Zn₄SeTe₃ [P4̄3m], antimony-on-zinc substitution, 1 out of 16 by LDA -> net magnetic moment of the simulation cell (spin only) 0.926 μ_B, maximum spin magnetic moment on a single atom 0.557 μ_B
15R-ZnS, antimony-on-zinc substitution (site 2 of 5), Sb doping level: 5% by BEEF-vdW -> net magnetic moment of the simulation cell (spin only) 0.926 μ_B, maximum spin magnetic moment on a single atom 0.227 μ_B
MgCrP₂O₇ [C2], arsenic-on-phosphorus substitution, As doping level: 12.5% by r²SCAN (remark: doubtful: the cell isn't fully relaxed) -> net magnetic moment of the simulation cell (spin only) 16 μ_B, maximum spin magnetic moment on a single atom 3.376 μ_B
ScPS₄, tin-on-scandium substitution in a sheet, 1 out of 6 by LDA -> net magnetic moment of the simulation cell (spin only) 1 μ_B, maximum spin magnetic moment on a single atom 0.237 μ_B
chalcopyrite CdSiAs2 [I-42d], Mn substituting for Si, 25% Mn by r²SCAN -> net magnetic moment of the simulation cell (spin only) 3 μ_B, maximum spin magnetic moment on a single atom 3.703 μ_B
In₅Ga₂P₇ [R3m], tin-on-gallium substitution (site 1 of 2), 1 out of 6 by r²SCAN (remark: doubtful) -> net magnetic moment of the simulation cell (spin only) 0.375 μ_B, maximum spin magnetic moment on a single atom 0.060 μ_B
SrB₂PtO₆ [R3̄], cobalt-on-boron substitution, 1 out of 8 by r2SCAN+rVV10 -> net magnetic moment of the simulation cell (spin only) 4 μ_B, maximum spin magnetic moment on a single atom 2.826 μ_B
Tl2HSI [P4mm], As substituting for S, 1 in 6 by r²SCAN -> net magnetic moment of the simulation cell (spin only) 1.002 μ_B, maximum spin magnetic moment on a single atom 0.296 μ_B
Y₃RuI₃ [P2₁/m], tantalum-on-yttrium substitution (12-fold site), 1 out of 12 by vdW-DF (remark: doubtful: the moment doesn't fit the electron count, so bands are partly filled on this k-mesh) -> net magnetic moment of the simulation cell (spin only) 1.108 μ_B, maximum spin magnetic moment on a single atom 0.753 μ_B
AgTl₂I₃ [R3̄], tellurium-on-iodine substitution (1-fold site), 1 out of 18 by PBEsol -> net magnetic moment of the simulation cell (spin only) 1 μ_B, maximum spin magnetic moment on a single atom 0.318 μ_B
BaSbH [P1], germanium-on-antimony substitution (7-fold site), 1 out of 12 by N12 (remark: doubtful) -> net magnetic moment of the simulation cell (spin only) 0.497 μ_B, maximum spin magnetic moment on a single atom 0.097 μ_B
LaMnF₅ [C2/c], neutral fluorine-site vacancy (next to 1 Mn), 28 atoms per supercell by r²SCAN (remark: not the ground state) -> net magnetic moment of the simulation cell (spin only) 19 μ_B, maximum spin magnetic moment on a single atom 4.385 μ_B